Calculations on the Sc-Pt-Al compound ScPtAl (space group P6₃/mmc, #194) with r2SCAN meta-GGA yield an atomic volume of 17.1 Å^3/atom. With r2SCAN meta-GGA, we obtain for Hf₂Ti₆N₈Te (space group Cmmm, #65) an atomic volume of 13.3 Å^3/atom.